Q: What does harmonic transition-state theory on optB88-vdW//rev-vdW-DF2 give for CH₃CH(CH₃)OH* → CH₃CH(CH₃)O* + H* on Rh(111) at a MeCp precoverage of 1.9 nm⁻² (surface cell area 1.57 nm²) (remark: the same calculation in rev-vdW-DF2 missed its lab check on clean surfaces' barriers; any barrier to entering the layer is left out; may be too fast, as any rise to the separated fragments isn't counted)?
A: The log10(reaction probability per collision from the gas) at 300 °C, site blocking by the layer ignored is -0.9.

Q: What does harmonic transition-state theory on rev-vdW-DF2 give for ScCl₃* → ScCl₂* + Cl* on Al/Sc-terminated Al₃Sc(111) with 8.6 preadsorbed CH₃ per nm² (surface cell area 1.16 nm²) (remark: this method missed its lab check on clean surfaces' barriers; any barrier to entering the layer is left out; only an estimate, as no saddle converged; may be too fast, as any rise to the separated fragments isn't counted)?
A: The log10(reaction probability per collision from the gas) at 300 °C, site blocking by the layer ignored is -7.4.

Task: estimate the harmonic transition-state theory on r2SCAN+rVV10//rev-vdW-DF2 result for the reaction SiH3N(CH3)2* → SiH2N(CH3)2* + H* on Si-terminated PtSi(011) (axes b < a < c) precovered with 3.8 PF3 per nm² (surface cell area 1.58 nm²) (remark: the same calculation in rev-vdW-DF2 missed its lab check on clean surfaces' barriers; counts from the reactant's rearranged layer; any barrier to entering the layer is left out; may be too fast, as any rise to the separated fragments isn't counted).
Answer: log10(reaction probability per collision from the gas) at 300 °C, site blocking by the layer ignored -0.2

Q: What does harmonic transition-state theory on RPBE//rev-vdW-DF2 give for the surface reaction Al(C₂H₅)₂Cl(a) → Al(C₂H₅)Cl(a) + C₂H₅(a) over Al-terminated TiAl(110) (γ phase)?
A: The log10 of the probability of reaction per surface impingement from the gas at 300 °C is -2.7.